DFT results

## Zn2PtAg in P4/mmm
SevenNet-l3i5 (machine-learned potential) results
remark: without LO-TO splitting
highest zone-center phonon: 194 cm⁻¹

## stannite-type ZnAg$_{2}$GeS$_{4}$
HSE06 results
remark: without LO-TO splitting
highest zone-center phonon: 383 cm⁻¹

## BaPtZnAl2 in I4mm
PBEsol results
remark: without LO-TO splitting
highest zone-center phonon: 274 cm⁻¹

## ordered Sn$_{0.5}$Si$_{0.5}$O$_{2}$ in Pnc2
SevenNet-0+D3(BJ) (machine-learned potential) results
remark: without LO-TO splitting
highest zone-center phonon: 881 cm⁻¹

## InAuNiPd in Pmmm, (001)-plane biaxial strain: -1%
HSE03 results
remark: without LO-TO splitting
highest zone-center phonon: 200 cm⁻¹

## Al$_{5}$NiSc$_{3}$ in P$\bar{6}$2m
HSE06 results
remark: without LO-TO splitting
highest zone-center phonon: 374 cm⁻¹

## ScAsSe$_{3}$ in P2$_{1}$/m
PET-OMAD-S+D3(BJ) (machine-learned potential) results
remark: without LO-TO splitting
highest zone-center phonon: 285 cm⁻¹

## PbSnSSe in P2/m, +0.8% biaxial strain in the (010) plane
PBEsol results
remark: without LO-TO splitting
highest zone-center phonon: 203 cm⁻¹

## SnAl$_{2}$Te in I$\bar{4}$2d
GAM results
remark: without LO-TO splitting
highest zone-center phonon: 318 cm⁻¹

## LiAuCa in Imm2, at 1.5 gigapascals
r²SCAN results
remark: without LO-TO splitting
highest zone-center phonon: 381 cm⁻¹

## SrTiF$_{6}$ (strontium hexafluorotitanate) in R$\bar{3}$m
SOGGA results
remark: without LO-TO splitting
highest zone-center phonon: 620 cm⁻¹

## CoMn in Pm$\bar{3}$m, (110)-plane biaxial strain: +1.2%
MACE-MPA-0 (machine-learned potential) results
remark: without LO-TO splitting
highest zone-center phonon: 215 cm⁻¹

## MgCs$_{2}$H$_{4}$ in I4/mmm, (100) plane strained biaxially by +2.4%, remaining dimensions unchanged
PBEsol results
remark: without LO-TO splitting
highest zone-center phonon: 999 cm⁻¹

## In$_{2}$BNP$_{2}$ in Cm, -2.25% strain along the [001] axis, no transverse cell relaxation
PBEsol results
remark: without LO-TO splitting
highest zone-center phonon: 954 cm⁻¹

## Zn$_{2}$CsBO$_{3}$Cl$_{2}$ in R32, (0001)-plane biaxial strain: -1.5%
PBEsol results
remark: without LO-TO splitting
highest zone-center phonon: 1269 cm⁻¹

## ZnCdMgS$_{3}$ in R3m, -2% [11$\bar{2}$0] uniaxial strain
PBEsol results
remark: without LO-TO splitting
highest zone-center phonon: 364 cm⁻¹